| Compound | Space group | Method | Directionally averaged hole effective mass (harmonic mean) [m0] |
|---|---|---|---|
| K3NbSe2Te2 | Fmm2 | PBEsol+D3(BJ) | 0.657 |